Simulation summary

crystal  space group  case  method  remark  result
clean monoclinic HfO2(-111) surface  -  band of the rock of CH3 bonded to N (the 2nd highest in wavenumber of 3 such; one mode per cell) at the reacting site after the step SiMe2(NMe2)2 → SiMe2(NMe2)* + NMe2*, 1.3 nm² cell  r2SCAN+rVV10  not checked against measurements; the product may have lower forms  integrated IR absorption intensity per cell, polarised along the surface normal 0.7 km/mol
gaseous SnPhCl3  -  name: trichloro(phenyl)tin  binary-encounter-Bethe (BEB) theory on G0W0 levels//ωB97X-D3(BJ)  not checked against measurements  electron-impact total ionization cross section (TICS) at 70 eV 27.0 Å²; electron-impact total ionization cross section (TICS) at 100 eV 25.8 Å²; electron-impact total ionization cross section (TICS) at 200 eV 20.0 Å²; electron-impact total ionization cross section (TICS) at 500 eV 11.5 Å²; electron-impact total ionization cross section (TICS) at 1000 eV 6.88 Å²
the reaction Rh(C2H4)2(acac)* → Rh(C2H4)2* + acac* on Rh(211) precovered with 7.9 O per nm²  -  1.78 nm² cell, acac: acetylacetonate  harmonic transition-state theory on rev-vdW-DF2  this method missed its lab check on clean surfaces' barriers; the barrier may be too high, as the path starts above the reactants' lowest state; the saddle has no imaginary mode on a rigid slab; the layer rearranges into a higher form than its reference, and a lower one may exist; any barrier to entering the layer is left out; DFT didn't follow the whole path; may be too fast, as any rise to the separated fragments isn't counted  log10 γ (reaction probability per gas-phase collision with the surface, no blocking by the layer, 300 °C) -5.2
V_N–2H complex near the interface of Si3N4 on the polar Al0.25Ga0.75N faces  -  1.2 Å into the amorphous Si3N4 from interface 1, the metal face, (0001), of Al0.25Ga0.75N against Si3N4  HSE06  one site in one model; shallow levels aren't counted; the defect moves or rebonds away from this site  equilibrium charge state with E_F = E_VBM of Al0.25Ga0.75N 3 e; favored charge state under n-type-limit conditions, E_F = E_C of Al0.25Ga0.75N -1 e
gas-phase dissociative ionization e⁻ + GaF3(NHMe2) → GaF2(NHMe2) + F⁺ + 2 e⁻  -  -  CCSD(T)//ωB97X-D3(BJ)  not checked against measurements  thermodynamic threshold (T = 0 K) 23.15 eV
alpha-quartz SiO2  -  C-Na pair (C_Si–Na_i), charge 0, spin 1/2, about C1 symmetry, nucleus: O with 1 C at 1.32 Å and 1 Si at 1.61 Å, 1.32 Å from the atom with the most spin  HSE06  -  l = 1 component of the spin population in the atom's PAW sphere 0.056 electrons
oxidative addition (OA) saddle point of the gas-phase reaction Ir(CH2CHCH2)(CO)3 + CH3OH → IrH(CH2CHCH2)(CH3O)(CO)3  -  singlet path  ωB97X-D3(BJ)  -  magnitude of the imaginary vibrational frequency 1414 cm⁻¹; Hirshfeld fragment charge (first reactant) 0.09 e
uncovered GaN (10-10) crystal face  -  etch step ClF3(g) → ClF (on 1 N) + 2 F (each on 1 Ga) (ClF3 breaking its Cl-F bond), 0.99 nm² cell  RPBE//r2SCAN+rVV10  not checked against measurements; the path was followed in a higher electronic state  product energy minus the sum of the isolated reactant energies -3.72 eV
reaction AlCpI2* → AlCpI* + I* on Al/Co-terminated CoAl(110)  -  -  harmonic transition-state theory on RPBE//rev-vdW-DF2  an adsorbate's ring lies on the surface, and has nearly left its metal; close to its periodic image, so may depend on the cell's size  base-10 logarithm of the per-site reverse rate constant in s⁻¹ at 300 °C and unit coverages 7.8
CH3CNCH(ads) → CH2CNCH(ads) + H(ads) on CoSi2(110) with mixed Co/Si termination  -  -  rev-vdW-DF2  not checked against measurements  reaction energy with each species adsorbed separately 0.28 eV
Mo2C  Pbcn  ζ-Fe2N-type structure, axes a < c < b, in tension along [001], other stresses relaxed  r2SCAN  past the first instability in r2SCAN  bond distance r_Mo–C (bond with the largest elongation, ε_tensile = 15%) 2.290 Å; bond distance r_Mo–C (bond with the largest elongation, ε_tensile = 17.5%) 2.333 Å; bond distance r_Mo–C (bond with the largest elongation, ε_tensile = 20%) 2.362 Å; bond distance r_Mo–C (bond with the largest elongation, ε_tensile = 22.5%) 2.395 Å; bond distance r_Mo–C (bond with the largest elongation, ε_tensile = 25%) 2.427 Å; bond distance r_Mo–C (bond with the largest elongation, ε_tensile = 27.5%) 2.461 Å
the reaction Si2H6* → SiH3SiH2* + H* on Si-terminated Mo3Si(110) precovered with 8.9 Cl per nm²  -  1.35 nm² cell  harmonic transition-state theory on r2SCAN+rVV10//rev-vdW-DF2  the same calculation in rev-vdW-DF2 missed its lab check on clean surfaces' barriers; the layer rearranges into a higher form than its reference, and a lower one may exist; no saddle, and the path may rise further  base-10 logarithm of the per-site reverse rate constant in s⁻¹ at 300 °C and unit coverages 7.2; log10 γ (reaction probability per gas-phase collision with the surface, no blocking by the layer, 300 °C) -11.2
4H-SiC  P63mc  interstitial Au, 4H polytype, charge +1, on the Si site with 4 C at 1.89 to 1.90 Å, atom: Au with 4 C at 2.05 to 2.44 Å and 1 Si at 2.27 Å, part of the defect  PBEsol ΔSCF on r2SCAN geometries  such values missed their lab check, which had only other elements; the frozen core may make Au's shifts too large  Au 4f XPS chemical shift vs. Au on the Si site (q = -3) 2.67 eV
amorphous In-Ga oxide (In:Ga = 1:5)  -  O atom (bonded to 3 Ga; to 1 In and 3 Ga without the defect; 2.74 Å from the defect) at an O vacancy (charge +2; the missing O was bonded to 3 Ga; nearest metals Ga at 2.1 Å, Ga at 2.4 Å, Ga at 3.0 Å, Ga at 3.1 Å and Ga at 3.6 Å)  LAK on r2SCAN geometries  such values missed their lab check; a learned potential made the glass; includes a lasting rearrangement of the glass  C_Q (e²qQ/h) of ¹⁷O 5.00 MHz
Ge  Fd-3m  Cu_Ge at the perfect screw dislocation, Burgers vector 1/2⟨110⟩, line along ⟨110⟩, core structure: glide set, reconstructed with a double period, one defect per 16.1 Å of line  HSE06 on r2SCAN geometries  the same calculation in r2SCAN missed its lab check in Si; an electronic state is unsure  defect–dislocation interaction energy, attraction counted as positive, Fermi energy 0.17 eV above the valence band edge 1.23 eV; defect–dislocation interaction energy, attraction counted as positive, Fermi energy 0.42 eV above the valence band edge 1.17 eV
diamond cubic Si  -  Zn-Si pair (Zn_Si–Si_i), net spin 0 μB at charge +2 and 1 μB at charge +1  HISS  it has rearranged away from the named sites  mass-weighted structural difference ΔQ = (Σ m_i ΔR_i²)^½ between charge states +2 and +1 0.28 amu^½ Å; largest single-atom relaxation between charge states +2 and +1 0.01 Å
bond cleavage in SiH3CH3* giving SiH2CH3* + H* on Si-terminated C54-TiSi2(111) after preadsorption of 10.3 Cl atoms nm⁻²  -  1.36 nm² cell  RPBE//rev-vdW-DF2  the layer has a lower arrangement that the search missed; the barrier may be too high, as the path starts above the reactants' lowest state; the surface itself rearranges; counts from the reactant's rearranged layer; the top may be too high, as its layer is in a higher form than the reactant's; may include a further rebuilding of the surface  E_TS relative to the gas-phase reactant 2.42 eV
zinc-blende ZnS  F-43m  Ag-vacancy pair (Ag_Zn–V_Zn), in its lowest form at each charge  HSEsol  not checked against measurements  relaxation volume for q = -2, E_F at the VBM -2.9 Å^3; Ω_rel for q = -2 with E_F at the conduction-band minimum -21.6 Å^3; lowest (most negative or least positive) strain derivative of the formation energy among defect orientations, (001) biaxial tension, charge state -2, Fermi level at the valence band maximum -1 meV/%; (dE_f/dε_∥)_max over orientations, (001) biaxial strain, tension positive, q = -2, E_F = E_VBM 38 meV/%; rate of change of the formation energy with uniaxial-stress tensile strain along [110], q = -2, Fermi energy at the valence band edge, lowest value over orientations -4 meV/%; max ∂E_form/∂ε for [110] uniaxial stress, tension positive, maximum taken over orientations, charge state q = -2, ε_F = VBM 43 meV/%
O-deficient orthorhombic Pca2_1 Hf0.5Zr0.5O2 with uncompensated vacancies on 3.12% of the O sites  -  (111) film at +2% biaxial strain, one quasi-random Hf16Zr16O62 cell, uniform polarization reversal with oxygen crossing the cation planes, through Pbcm  LDA  not checked against measurements  energy barrier for polarization reversal 147.3 meV per formula unit; energy of the switched state relative to the initial state, with the dopant sites unchanged -2.0 meV per formula unit; ½ΔP on switching, c-axis component 67.7 μC cm⁻²
the reaction Al(iPr-amd)(C2H5)2* → Al(C2H5)2* + iPr-amd* on Al-terminated Ni2Al3(10-11)  -  iPr-amd: N,N'-diisopropylacetamidinate  r2SCAN+rVV10//rev-vdW-DF2  the same calculation in rev-vdW-DF2 missed its lab check; no saddle was found on the path  ΔE_max of the proposed path vs. adsorbed reactant 0.79 eV; E_max of the proposed path vs. gas-phase reactant -1.12 eV
a-SiO2/a-InGaZnO4 stack (model 2)  -  O atom (bonded to 1 Ga at 1.85 Å, 1 Zn at 2.01 Å and 1 In at 2.13 Å; 3.1 Å from the defect's centre; 4.5 Å into the amorphous InGaZnO4 from the interface) at an O vacancy with added F (charge +1; 1.9 Å into the amorphous InGaZnO4 from the interface) in a stack  HSE06 ΔSCF  atoms' shifts narrowly missed their lab check; one small model of the interface  O 1s XPS peak shift toward higher binding energy from the average position inside the amorphous InGaZnO4 before the defect is introduced 0.16 eV
the reaction CH3CH2I* → C2H5* + I* on Ru(0001) precovered with 1.3 dmbd per nm²  -  1.59 nm² cell, dmbd: 2,3-dimethylbutadiene  optB88-vdW//rev-vdW-DF2  the same calculation in rev-vdW-DF2 missed its lab check on clean surfaces' barriers; further bonds break past the saddle  activation energy from the adsorbed reactant 0.16 eV; reverse activation energy relative to the separately adsorbed products 1.54 eV
sapphire (Al2O3)  -  Fe-for-Al substitution (Fe_Al), charge +1, 2 unpaired electrons, no free-carrier scattering, averaged over directions  HSE06 (partly with r2SCAN force constants) + T-matrix and Boltzmann transport  the same calculation in r2SCAN missed its lab check on dopants that give free carriers; the defect's scattering is probably a little low; leaves out scattering by the defect's spin or reorientation; the change in the bonds probably reaches beyond the atoms calculated  phononic thermal conductivity at room temperature with 1 × 10¹⁷ defects per cubic centimeter 37.3 W/(m K); phononic thermal conductivity at room temperature with 1 × 10¹⁸ defects per cubic centimeter 37.3 W/(m K); lattice thermal conductivity (LTC) with 1 × 10^19 defects/cm^3 at room temperature 36.8 W/(m K); lattice thermal conductivity at room temperature for a defect concentration of 1 × 10²⁰ cm⁻³ 33.0 W/(m K); κ_L at room temperature with 1 × 10²¹ defects/cm³ 20.7 W/(m K)
bilayer of PtSSe (S-Pt-Se from the bottom) on GaS midway between AbbA BaC and AbbA CbA stacking  -  sites lettered from the bottom, anions in capitals, strained to a common lattice  rev-vdW-DF2  not checked against measurements  Δφ (electrostatic potential in vacuum, above minus below) 548.6 mV